monoclinic La2Rh2Zn [#15] by r2SCAN → spin polarisation of the current, negative for the minority spin 0.00 %, lowest plasma frequency of any direction 2.48 eV, highest plasma frequency of any direction 2.70 eV, resistivity times mean free path 25.2 10⁻¹⁶ Ω m², resistivity times mean free path, along the best axis 24.1 10⁻¹⁶ Ω m², resistivity times mean free path, along the worst axis 27.1 10⁻¹⁶ Ω m²
trigonal Fe2Co3Ga [#164] by r2SCAN → spin polarisation of the current, negative for the minority spin 100 %, lowest plasma frequency of any direction 4.85 eV, highest plasma frequency of any direction 5.62 eV, resistivity times mean free path 15.0 10⁻¹⁶ Ω m², resistivity times mean free path, along the best axis 13.8 10⁻¹⁶ Ω m², resistivity times mean free path, along the worst axis 17.9 10⁻¹⁶ Ω m²
rhombohedral Fe3Co3Si2 [#160] by r2SCAN → spin polarisation of the current, negative for the minority spin 100 %, lowest plasma frequency of any direction 4.64 eV, highest plasma frequency of any direction 5.34 eV, resistivity times mean free path 15.1 10⁻¹⁶ Ω m², resistivity times mean free path, along the best axis 13.9 10⁻¹⁶ Ω m², resistivity times mean free path, along the worst axis 18.1 10⁻¹⁶ Ω m²
tetragonal LiNi4Ge2 [#136] by r2SCAN → spin polarisation of the current, negative for the minority spin 0.00 %, lowest plasma frequency of any direction 3.37 eV, highest plasma frequency of any direction 5.50 eV, resistivity times mean free path 12.8 10⁻¹⁶ Ω m², resistivity times mean free path, along the best axis 7.6 10⁻¹⁶ Ω m², resistivity times mean free path, along the worst axis 19.4 10⁻¹⁶ Ω m²
trigonal Ni25Si9 [#147] by r2SCAN → spin polarisation of the current, negative for the minority spin 0.00 %, lowest plasma frequency of any direction 2.00 eV, highest plasma frequency of any direction 2.47 eV, resistivity times mean free path 19.6 10⁻¹⁶ Ω m², resistivity times mean free path, along the best axis 17.7 10⁻¹⁶ Ω m², resistivity times mean free path, along the worst axis 25.2 10⁻¹⁶ Ω m²
hexagonal NaCu2Al3 [#191] by r2SCAN → spin polarisation of the current, negative for the minority spin 0.00 %, lowest plasma frequency of any direction 5.49 eV, highest plasma frequency of any direction 6.25 eV, resistivity times mean free path 12.0 10⁻¹⁶ Ω m², resistivity times mean free path, along the best axis 10.8 10⁻¹⁶ Ω m², resistivity times mean free path, along the worst axis 12.7 10⁻¹⁶ Ω m²
MnCo2Al4 [R-3m] by r2SCAN → spin polarisation of the current, negative for the minority spin 0.00 %, lowest plasma frequency of any direction 1.30 eV, highest plasma frequency of any direction 4.98 eV, resistivity times mean free path 15.5 10⁻¹⁶ Ω m², resistivity times mean free path, along the best axis 10.8 10⁻¹⁶ Ω m², resistivity times mean free path, along the worst axis 140.8 10⁻¹⁶ Ω m²
tetragonal UCo2Si2 [#139] by r2SCAN → spin polarisation of the current, negative for the minority spin -71 %, lowest plasma frequency of any direction 3.67 eV, highest plasma frequency of any direction 4.27 eV, resistivity times mean free path 15.4 10⁻¹⁶ Ω m², resistivity times mean free path, along the best axis 14.2 10⁻¹⁶ Ω m², resistivity times mean free path, along the worst axis 16.1 10⁻¹⁶ Ω m²
rhombohedral Sc3Rh4Cu [#166] by r2SCAN → spin polarisation of the current, negative for the minority spin 0.00 %, lowest plasma frequency of any direction 3.88 eV, highest plasma frequency of any direction 4.14 eV, resistivity times mean free path 15.9 10⁻¹⁶ Ω m², resistivity times mean free path, along the best axis 15.8 10⁻¹⁶ Ω m², resistivity times mean free path, along the worst axis 16.1 10⁻¹⁶ Ω m²
monoclinic Hf2PtCu [#11] by r2SCAN → spin polarisation of the current, negative for the minority spin 0.00 %, lowest plasma frequency of any direction 2.56 eV, highest plasma frequency of any direction 3.49 eV, resistivity times mean free path 19.2 10⁻¹⁶ Ω m², resistivity times mean free path, along the best axis 15.8 10⁻¹⁶ Ω m², resistivity times mean free path, along the worst axis 23.6 10⁻¹⁶ Ω m²
monoclinic Ba2Rh2Sn [#15] by r2SCAN → spin polarisation of the current, negative for the minority spin 0.00 %, lowest plasma frequency of any direction 1.89 eV, highest plasma frequency of any direction 3.26 eV, resistivity times mean free path 28.4 10⁻¹⁶ Ω m², resistivity times mean free path, along the best axis 16.9 10⁻¹⁶ Ω m², resistivity times mean free path, along the worst axis 49.7 10⁻¹⁶ Ω m²
rhombohedral Ta6Al7 [#166] by r2SCAN → spin polarisation of the current, negative for the minority spin 0.00 %, lowest plasma frequency of any direction 3.20 eV, highest plasma frequency of any direction 3.84 eV, resistivity times mean free path 14.1 10⁻¹⁶ Ω m², resistivity times mean free path, along the best axis 12.9 10⁻¹⁶ Ω m², resistivity times mean free path, along the worst axis 17.2 10⁻¹⁶ Ω m²
orthorhombic Y2Rh2Al [#71] by r2SCAN → spin polarisation of the current, negative for the minority spin 0.00 %, lowest plasma frequency of any direction 2.47 eV, highest plasma frequency of any direction 5.05 eV, resistivity times mean free path 18.8 10⁻¹⁶ Ω m², resistivity times mean free path, along the best axis 11.3 10⁻¹⁶ Ω m², resistivity times mean free path, along the worst axis 32.8 10⁻¹⁶ Ω m²
Sc5MnRh6 [Immm] by r2SCAN → spin polarisation of the current, negative for the minority spin 3 %, lowest plasma frequency of any direction 3.82 eV, highest plasma frequency of any direction 4.05 eV, resistivity times mean free path 21.9 10⁻¹⁶ Ω m², resistivity times mean free path, along the best axis 21.2 10⁻¹⁶ Ω m², resistivity times mean free path, along the worst axis 23.4 10⁻¹⁶ Ω m²
Rh2MnGa [Fm-3m] by r2SCAN → spin polarisation of the current, negative for the minority spin 0.00 %, lowest plasma frequency of any direction 3.60 eV, highest plasma frequency of any direction 3.60 eV, resistivity times mean free path 19.2 10⁻¹⁶ Ω m², resistivity times mean free path, along the best axis 19.2 10⁻¹⁶ Ω m², resistivity times mean free path, along the worst axis 19.2 10⁻¹⁶ Ω m²
tetragonal Ni4Si [#87] by r2SCAN → spin polarisation of the current, negative for the minority spin 0.00 %, lowest plasma frequency of any direction 4.14 eV, highest plasma frequency of any direction 4.65 eV, resistivity times mean free path 8.2 10⁻¹⁶ Ω m², resistivity times mean free path, along the best axis 7.8 10⁻¹⁶ Ω m², resistivity times mean free path, along the worst axis 8.8 10⁻¹⁶ Ω m²